DFT results

Crystal & Symmetry & System & Theory & Remark & Calculated energy gap [eV] & experiment \\
\hline
Ni$_{2}$CuSe$_{6}$ & C2/m & - & HSE12 & - & 0.00 & - \\
C$_{2}$H$_{2}$N$_{2}$S$_{2}$ & Pbca & at 3 GPa & evGW0@r²SCAN & doubtful: the cells may differ in a second way, such as a distortion that only some of them made, so their differences needn't come from the stated change & 4.92 & - \\
Co3AgAl3 & I4mm & on the lattice of Co3AgCu3 & r²SCAN & - & 0.00 & - \\
CaNiSn & P4/nmm & +2% uniaxial strain along [001], other dimensions held & HLE17 & - & 0.00 & - \\
Zr5MnSb3 & P63/mcm & no spin & r²SCAN & - & 0.00 & - \\
C$_{10}$H$_{12}$N$_{2}$O$_{8}$S$_{2}$ & P$\bar{1}$ & +2% biaxial strain in the (001) plane & r²SCANh & - & 4.73 & - \\
Cr$_{3}$C$_{2}$ (chrome carbide) & Cmcm & +1% biaxial strain in the (001) plane & HSE06 & - & 0.00 & unstrained Cr3C2 (Pnma): band gap = 0 eV (metallic, no gap) \\
Ca$_{4}$FeNi$_{2}$C$_{5}$ & C2/m & - & HSE06 & not the ground state & 0.00 & - \\